Computed values

rhombohedral Bi2Te3 [R-3m, rhombohedral], brittle cleavage parallel to the (0001) crystallographic plane, tetradymite structure, cut between atomic planes 2.97 Å apart, with Te outermost on both sides
functional: r²SCAN+rVV10
traction at a rigid opening displacement of 1.05 Å: 1.19 GPa
traction at a rigid opening displacement of 1.4 Å: 1.06 GPa
traction at a rigid opening displacement of 1.9 Å: 0.77 GPa
traction at a rigid opening displacement of 2.6 Å: 0.47 GPa
traction at a rigid opening displacement of 3.6 Å: 0.24 GPa

HfO2/SiO2 on (001) Si0.75Ge0.25 coherently strained to silicon, Si atom (bonded to 3 Si at 2.36 to 2.39 Å and 1 Ge at 2.48 Å; 3.7 Å from the defect's centre; 7.4 Å into the Si0.75Ge0.25 from the Si0.75Ge0.25/SiO2 interface at the channel's upper face) at a Si vacancy (charge -1; spin moment 1 μB; 7.3 Å into the Si0.75Ge0.25 from the Si0.75Ge0.25/SiO2 interface at the channel's upper face) in a stack
functional: PBEsol ΔSCF on HSE06 geometries
remark: atoms' shifts narrowly missed their lab check; one small model of the interface; the alloy is an ordered stand-in; the mean of any spin-split line; the frozen core made Si's shifts 12% too large in test molecules
Si 2p core-level shift relative to the same atom in the defect-free structure: -0.34 eV

cubic diamond (Fd-3m) with 3.12% substitution of C by Sb (dopant density 5.5×10²¹ cm⁻³), periodic array of neutral dopants, at the undoped r2SCAN lattice, no spin-orbit coupling
functional: LAK on r²SCAN geometries
remark: the same calculation in HSE06 missed its lab check
computed host band gap change from the same number of free electrons alone (jellium countercharge, no dopant atoms): -0.030 eV
m*_opt (undoped host + jellium, same electron concentration): 0.461 mₑ
bare free-carrier plasmon energy of the impurity-free host with the same number of added electrons in jellium: 4.07 eV

amorphous In-Ga-Zn-O (In:Ga:Zn = 1:4:1), O atom (bonded to 2 Ga and 2 Zn; 3.05 Å from the defect) at an O vacancy holding one H (charge +1; as H on metal; the missing O was bonded to 1 In, 2 Ga and 1 Zn; nearest metals Ga at 1.8 Å, In at 2.3 Å, Ga at 2.8 Å, Zn at 2.9 Å and Zn at 3.2 Å)
functional: HSE06 on r²SCAN geometries
remark: such values missed their lab check; a learned potential made the glass
¹⁷O quadrupolar coupling constant C_Q: 4.21 MHz

2H-AlN, complex formed by a Mg-on-Al substitution and a Si-on-Al substitution, charge +1, spin 1/2, about C1 symmetry, nucleus: Al with 4 N at 1.89 to 1.90 Å, 2.87 Å from the atom with the most spin
functional: r²SCAN on HSE06 geometries
remark: the sign means little, as η is near 1
aluminum-27 nuclear quadrupole coupling eQV_zz/h: 1.23 MHz

AlH3(N(CH3)3) adsorbed on Al/Ir-terminated IrAl(110) precovered with 3.9 Al per nm², 1.02 nm² cell
functional: rev-vdW-DF2
remark: the surface itself rearranges
Bader charge on the adsorbate (net): -0.38 e
work function change upon adsorption, ΔΦ: -1.17 eV
highest adsorbate normal-mode frequency (harmonic approximation): 3054 1/cm

H-transfer step from adsorbed CH3NCH2 to the Pt(111) surface, CH3NCH2* → CH2NCH2* + H*
functional: RPBE//rev-vdW-DF2
remark: not checked against measurements
reaction energy with each species adsorbed separately: 0.12 eV

bare Mo(110), band of the in-plane vibration of H bonded to three Mo (mixed with the up-and-down vibration of H bonded to three Mo; the higher in wavenumber of 2 such; one mode per cell) at the reacting site after the step N2H4 → NHNH2* + H* (N2H4 dissociates at a bond to H), 1.1 nm² cell
functional: r²SCAN+rVV10
remark: the product may have lower forms
portion of the band attributable to the stated motion: 66 %

reaction Ru(C2H5)Cp(CO)2* + O* → Ru(cyclo[CCHCHCHCH])(C2H5)(CO)2* + OH* on Ru(10-11)
functional: rev-vdW-DF2
E_ZPE(TS) − E_ZPE(IS): -0.16 eV

Zr substituted at the Ta position in non-crystalline Ta50Si20N30, mean over sites
functional: PBEsol on r²SCAN geometries
remark: not checked against measurements; a learned potential made the glass; sites were chosen for an easy hop of the host's atom
vacancy binding energy, E_b, with a neighbouring Ta vacancy (positive if attractive): 0.28 eV
relative activation energy for vacancy hopping vs Ta (barrier difference less binding): -0.75 eV

Zr monomer at a B step, the kind with triangular microfacets, on Zr(0001)
functional: RPBE
remark: the program warned about an electronic state; the slab's magnetism may be an artefact
adatom energy at the step bottom relative to the terrace: -1.065 eV

a-HfO2 on a-SiO2, Si atom (bonded to 4 O at 1.61 to 1.66 Å; bonded to the added O; 0.9 Å into the amorphous SiO2 from the interface) at interstitial O (charge -2; 0.3 Å into the amorphous SiO2 from the interface) in a stack
functional: PBEsol ΔSCF on HSE06 geometries
remark: atoms' shifts narrowly missed their lab check; one small model of the interface; includes a wider rearrangement of the stack; atoms move off their sites; the frozen core made Si's shifts 12% too large in test molecules
Si 2p core-level shift relative to the same atom in the defect-free structure: -0.41 eV
Si 2p core-level shift in the initial-state approximation, with respect to the same atom in the absence of the defect: -0.45 eV
final-state contribution to the Si 2p core-level shift relative to the same atom without the defect: 0.04 eV

amorphous In-Ga-Zn-O (In:Ga:Zn = 2:1:2), O atom (neighbours In at 2.08 Å (which has 4 O), Ga at 2.10 Å (4 O), Ga at 2.15 Å (5 O), In at 2.24 Å (6 O); 2.33 Å from the defect) at an O vacancy with one H 3.6 Å away (charge 0; as H on metal; the missing O was bonded to 1 In, 1 Ga and 1 Zn; the metals nearest to the vacant site are In at 1.9 Å, In at 2.0 Å, In at 2.1 Å, In at 3.3 Å and In at 3.8 Å)
functional: HSE06 on r²SCAN geometries
remark: not checked against measurements; a learned potential made the glass; this form is never the stable one in HSE06
Fermi contact coupling A_iso of ¹⁷O: -28.7 MHz
¹⁷O hyperfine principal value (smallest in magnitude): -15.8 MHz
principal value of A(¹⁷O) with the second-largest magnitude: -16.0 MHz
principal ¹⁷O HFCC (largest in magnitude): -54.3 MHz

IrSi [Pnma], Ge migration by the vacancy mechanism, on Si's site, paired with a vacancy of Si, axes b < a < c
functional: PBEsol on r²SCAN geometries
remark: not checked against measurements; activation energies built on it missed their lab check
migration energy along [010]: 1.32 eV
upper bound on the migration barrier for three-dimensional diffusion: 2.03 eV
peak energy of the highest impurity–vacancy exchange step, measured from the most strongly bound impurity–vacancy pair: 1.06 eV

Ca/Ta co-substituted ZrO2 (monoclinic, P21/c) with cation fractions of 6.25% and 12.5%, respectively, stress-free, one quasi-random Zr26Ta4Ca2O64 cell
functional: HSE06
remark: not checked against measurements
computed bandgap energy (counting any defect levels): 5.09 eV

atomic Al adsorbed on Al-terminated RuAl(100) precovered with 14.9 Al per nm², 1.07 nm² cell
functional: optB88-vdW//rev-vdW-DF2
remark: the same calculation in rev-vdW-DF2 missed its lab check on clean surfaces; the layer is metastable
formation energy relative to Al(s): -0.10 eV
ΔE_ads relative to the clean surface (positive = weaker adsorption): -0.78 eV

NiAl [Pm-3m], adsorbed atomic C on the (110) surface, unreconstructed, with the step along [1-11], on the vicinal (5 4 -1) surface with terraces 10.5 Å wide, one C per 9.9 Å of step
functional: PBEsol
remark: the same calculation in r2SCAN+rVV10 missed its lab check
terrace-to-step segregation energy (lowest-energy site on each, positive for enrichment at steps): -0.12 eV
change in step formation energy per unit length when C moves from a terrace site to a step site: 13 meV/Å
log₁₀ of the step/terrace Boltzmann population ratio per site at 25 °C (lowest-energy site of each, dilute limit): -2.1
log₁₀ of the step/terrace Boltzmann population ratio per site at 200 °C (lowest-energy site of each, dilute limit): -1.3
log₁₀ of the step/terrace Boltzmann population ratio per site at 400 °C (lowest-energy site of each, dilute limit): -0.9

baddeleyite (ZrO2), vanadium-on-Zr substitution, charge 0, spin 1/2, about C1 symmetry, nucleus: O with 1 V at 1.90 Å and 2 Zr at 2.09 to 2.10 Å, 1.9 Å from the atom with the most spin
functional: DD-PBE0 on HSE06 geometries
¹⁷O isotropic hyperfine coupling constant: 3.45 MHz
electron–nuclear dipolar coupling constant T for ¹⁷O (A∥ = A_iso + 2T): -4.33 MHz
C_Q(¹⁷O): -2.12 MHz
N↑ − N↓ in the atom's Voronoi cell: 0.003 electrons

4H-SiC, complex formed by a N-on-C substitution and an O-on-C substitution, on the hexagonal site of C and the quasi-cubic site of C, net spin 0 μB at charge +1 and 1 μB at charge 0, in a metastable form at charge +1
functional: HISS
remark: one charge is never the lowest (negative U); such values missed their lab check
vertical photoionisation energy for electron release from charge state 0: 1.56 eV
vertical photoluminescence energy for hole capture at charge 0: 2.12 eV

Si(100)-(2×1) slab with one NH2 at the same end of every dimer in a row and one H at the opposite end, O atom (in O2Ru; bonded to Ru, and to 2 Si of the surface) of reacted RuO4 (split into ORu (on Si) and 3 × O (on Si)), coverage 0.85 per nm²
functional: r²SCAN+rVV10
remark: other products may be lower
bond distance R(O–Ru): 2.19 Å
distance from adsorbate O to the bonded surface Si atom: 1.68 Å
height above the topmost non-hydrogen atom of the adsorbate-free surface: -2.0 Å

2H-MoSe2, Bi-on-Mo substitution, with the pure elements as reservoirs
functional: HSE06
remark: not converged with the cell's size; a hybrid suits this metal reservoir poorly; not checked against measurements
midgap formation energy: 5.11 eV
favored charge state for the Fermi level at the gap center: -1 e
E_f(q = -1, E_F = E_VBM): 5.82 eV

the gas-phase dissociation Co(C2Me2)(CO)2(NO) → Co(C2Me2)(CO)(NO) + CO, C2Me2: 2-butyne
functional: B2GP-PLYP-D3(BJ)//ωB97X-D3(BJ)
remark: not checked against measurements
BDE(0 K): 0.97 eV

a single Co adatom on Cu(100) with Bi in a quarter of its top layer
functional: r²SCAN+rVV10
remark: the added element's arrangement is assumed
nearest-neighbor Cu distance at the saddle point of the minimum-barrier hop: 2.30 Å
perpendicular height at the transition state for the most favourable hop, referenced to the clean surface's highest atom: 1.21 Å
Bader charge at the saddle point of the lowest-barrier hop: 0.17 e
absolute Hirshfeld spin moment of the adatom at the saddle point of the easiest hop: 2.09 μB

indium gallium oxide (amorphous, 3 In per 1 Ga), H atom (neighbours In at 1.86 Å (which has 4 O), In at 2.14 Å (5 O); nearest O at 2.56 and 2.70 Å) at an O vacancy with one H 2.6 Å away (charge 0; as H on metal; the missing O was bonded to 2 In and 1 Ga; the metals nearest to the vacant site are Ga at 1.9 Å, In at 2.3 Å, In at 2.3 Å, Ga at 3.0 Å and In at 3.4 Å)
functional: r2SCAN
remark: not checked against measurements; a learned potential made the glass; this form is never the stable one in HSE06
¹H isotropic hyperfine coupling constant: 92.4 MHz
¹H hyperfine coupling tensor principal component (smallest in magnitude): 90.4 MHz
¹H A-tensor principal value (middle by absolute value): 91.0 MHz
largest-magnitude principal value of the ¹H hyperfine tensor: 95.7 MHz

the reaction AlH(CH3)2Cl* + TiCl3* → Ti(CH3)Cl3* + AlH(CH3)Cl* on Al-terminated Al3Ti(110)
functional: r²SCAN+rVV10//rev-vdW-DF2
remark: this method puts whole depositions too far uphill; may include the slab's own magnetism
reaction energy with each species adsorbed separately: -0.35 eV

Sn adatom defect in free-standing monolayer phosphorene
functional: rev-vdW-DF2
favoured charge state q for E_F in the middle of the gap: 0.00 e

cubic TiRu [Pm-3m, cubic], migration of the N interstitial
functional: r²SCAN + harmonic transition-state theory
remark: not checked against measurements
base-10 logarithm of the diffusivity D (m²/s) at 100 °C: -33.8
base-10 logarithm of the diffusivity D (m²/s) at 400 °C: -21.6
base-10 logarithm of the diffusivity D (m²/s) at 800 °C: -16.0
diffusion E_a (local Arrhenius slope, 400 °C): 2.02 eV
log10 of the diffusion pre-exponential factor D_0 (m²/s) at 400 °C: -6.5

wurtzite GaN, complex formed by a Cd-on-Ga substitution and a Mn-on-Ga substitution, charge +1, spin 1, about Cs symmetry, nucleus: Ga with 4 N at 1.92 to 2.01 Å, 3.22 Å from the atom with the most spin, mean of 2 alike
functional: PBEsol on HSE06 geometries
remark: the isotropic part lacks core polarization
⁶⁹Ga isotropic hyperfine coupling: 25.6 MHz
⁶⁹Ga anisotropic hyperfine parameter b (A∥ = a + 2b): 2.84 MHz

Al/o-HfO2/Al stack in short circuit ((001)-oriented Pca2_1 film, (111)-oriented metal), 8 cation planes thick, fcc Al strained to fit the film, abrupt single-domain model, polarization counted from cubic fluorite
functional: TASK on r²SCAN+rVV10 geometries
remark: not checked against measurements; the electrode is strained by up to 7.3%
out-of-plane internal field E_int in the film (positive if parallel to the polarization): 1.6 MV/cm

solid V(NMe2)4, molecular crystal, space group P-1, 4 formula units per primitive cell
functional: PBE0-D4//rev-vdW-DF2
remark: the same calculation in rev-vdW-DF2 missed its lab check on differences between like compounds; melting and decomposition are ignored; this method overstates metal-organics' vapor pressures, on average over tenfold
log10(p_vap/Pa) at -25 °C: 1.7
log10(p_vap/Pa) at 75 °C: 5.9

hexagonal La2O3, complex formed by a Hf-on-La substitution and a N-on-O substitution, charge 0, on the O site with 4 La at 2.37 to 2.45 Å, atom: O with 1 Hf at 2.02 Å and 3 La at 2.47 to 2.65 Å, 2.0 Å from the defect
functional: r²SCAN ΔSCF
remark: such values missed their lab check
O 1s core-level shift relative to the same site in the perfect crystal: 0.52 eV
O 1s core-level binding energy shift relative to the average over O sites in the perfect crystal: 0.65 eV
initial-state component of the oxygen 1s XPS chemical shift, referenced to the same crystallographic site in the defect-free host: 0.45 eV
core-hole screening component of the oxygen 1s XPS chemical shift vs. the same crystallographic site in the defect-free crystal: 0.07 eV

(101) surface of α-cristobalite SiO2 bearing 2.4 trimethylsiloxy and 2.4 OH groups per square nanometer, C atom (in a molecule with no bond to the surface; bonded to 3 H and C; 0.5 Å below the adsorbate-free surface's top heavy atom) of intact adsorbed Hf(MeCp)2Me(OMe), coverage 0.61 per nm²
functional: PBEsol ΔSCF on r²SCAN+rVV10 geometries
remark: its lab check passed, but had no case like this; one of several forms of this termination
C 1s binding energy (referenced to the vacuum level of the adsorbate-free surface, calibrated to one measured line): 289.06 eV